First-principles data

We ran MS-PBEl on Ag₂CdSiSe₂S₂ in #7 (remark: doubtful: it includes the strain energy of another functional's geometry) and found that its ΔH_mix relative to Ag₂CdSiS₄ (Pmn21) and Ag₂CdSiSe₄ (Pmn21) is 1.817 meV per atom.